First-principles data

SnCr4AgSe8 in F-43m, at 300 K; r2SCAN; median free path (heat carriers): 59 nm; median speed (heat carriers): 1.8 km/s; median lifetime (heat carriers): 24 ps
BaTi3B4O12 in C2; r²SCAN+U; rms displacement along one axis at 0 K (Ba): 0.037 Å; rms displacement along one axis at 0 K (Ti): 0.040 Å; rms displacement along one axis at 0 K (B): 0.052 Å; rms displacement along one axis at 0 K (O): 0.058 Å
W2SnO8 in P2/c, holes; r²SCAN+SOC (remark: The holes are so heavy that they may hop rather than move in bands, which the calculation assumes); Seebeck coefficient at 600 K (doping 1e+18 per cm³): 845 μV/K; Seebeck coefficient at 600 K (doping 1e+19 per cm³): 647 μV/K; Seebeck coefficient at 600 K (doping 1e+20 per cm³): 448 μV/K; Seebeck coefficient at 600 K (doping 1e+21 per cm³): 250 μV/K
CrCa2SbO6 in P2_1/m; r²SCAN+U; mean on site force constant (Ca): 134 N/m; mean on site force constant (Cr): 309 N/m; mean on site force constant (Sb): 616 N/m; mean on site force constant (O): 208 N/m
CrPdF6 in P-1; r²SCAN+U and HSE06; electronic permittivity: 3.44; ionic permittivity: 2.39; refractive index: 1.85; birefringence: 0.083; reflectance below the gap: 0.090; electronic polarisability: 10.3 Å³ per formula unit
Sr3As4 in Fdd2; r2SCAN; powder d: 31.7 pm/V; largest d with pump and harmonic polarised alike: 45.1 pm/V; Miller ratio: 0.048 pm/V
NiTa2S5 in Cmcm, electrons; r²SCAN+SOC (remark: The undoped crystal's own electrons and holes change the coefficient by 10 μV/K or more up to 10²⁰ per cm³ at 300 K, up to 10²¹ at 600 K and up to 10²¹ at 900 K, and the second set's often at heavier doping and lower temperature too. Those values hang on the gap, and on giving electrons and holes the same relaxation time. r2SCAN usually makes a gap too narrow. HSE06 gives these bands a gap of 0.46 eV); Seebeck coefficient at 600 K (doping 1e+18 per cm³): -12 μV/K; Seebeck coefficient at 600 K (doping 1e+19 per cm³): -15 μV/K; Seebeck coefficient at 600 K (doping 1e+20 per cm³): -42 μV/K; Seebeck coefficient at 600 K (doping 1e+21 per cm³): -81 μV/K
BaFe2O4 in Cmc21; r²SCAN+U; calculated non-polar reference's band gap: 1.95 eV